r2SCAN+rVV10 predicts that hexagonal KBaP in P6_3/mmc, no. 194 has a magnetization M of 0.00 μB per atom.

r2SCAN+rVV10 predicts that monoclinic ZnC2PH6F in P2_1/c, no. 14 has a magnetization M of 0.00 μB per atom.

r2SCAN gives tetragonal barium trisulfide in P-42_1m, no. 113 a magnetization M of 0.00 μB per atom.

r2SCAN gives tetragonal ScAgH in P4/nmm, no. 129 a magnetization M of 0.00 μB per atom.